Simulation summary

Ti₂GaN [R-3m] by DFT (PBEsol) → single-crystal elastic constant C13 100.9 GPa, single-crystal elastic constant C33 294.4 GPa, single-crystal elastic constant C44 101.7 GPa, Poisson's ratio (Hill) 0.243, polycrystalline longitudinal sound velocity 7.208 km/s, polycrystalline transverse sound velocity 4.199 km/s